Computed values

hydroxylated rutile SnO2(110) with 4.7 terminal OH and 4.7 bridging OH per nm², reaction O-Ga(NMe2)2* + H2O → O-Ga(NMe2)(OH)* + HNMe2 (co-reactant's ligand exchange; following O-H* + Ga(NMe2)3 → O-Ga(NMe2)2* + HNMe2; the grafted Ga is bonded to one O and one OH of the surface), 1.29 nm² supercell by r2SCAN+rVV10 (remark: other bonds change too; sensitive to the slab's thickness; the reference surface relaxed to a lower form; the starting surface has a lower form; the surface rearranged as it relaxed) => zero-point energy correction to the transition-state energy relative to the separated reactants -0.08 eV, ZPE contribution to the overall reaction energy, with reactants and products both at infinite separation -0.01 eV
a-La2Hf2O7, reaction La-O + NH3 → La-NH2 + H-O of one molecule with one La-O bond, one representative site: d(La–O) = 2.55 Å, attacked La neighbors 8 O, leaving O neighbors 1 Hf + 3 La, ∠La–O–X = 101°, 111°, 115° from this bond by r2SCAN+rVV10 (remark: a learned potential made the glass; other bonds change too; the attacked bond doesn't fully break; includes a lasting rearrangement of the glass; a higher saddle may lie on the way) => zero-point correction to ETS, with the free gas and the empty glass as reference 0.00 eV
silanol-terminated SiO2(101) in the α-cristobalite structure, αOH = 4.9 OH/nm² (single silanols only), reaction O-Y(MeCp)2* + O3 → O-Y(MeCp)(MeCpO3)* (oxidant's insertion; following O-H* + Y(MeCp)3 → O-Y(MeCp)2* + MeCpH; the grafted Y is bonded to one O and one OH of the surface), 1.63 nm² supercell by r2SCAN+rVV10 => zero-point energy correction to the transition-state energy relative to the separated reactants 0.06 eV, zero-point energy correction to the reaction energy from the separated reactants to the product 0.13 eV
a-CaMgSi2O6, reaction Si-O + HF → Si-F + H-O of one molecule with one Si-O bond, one bond chosen as representative, 1.65 Å long, coordination 4 O at the attacked Si and 2 Si at the leaving O, angle at that O 121° by r2SCAN+rVV10 (remark: a learned potential made the glass; other bonds change too; rough, as the saddle's unstable mode wasn't resolved) => zero-point correction to ETS, with the free gas and the empty glass as reference 0.09 eV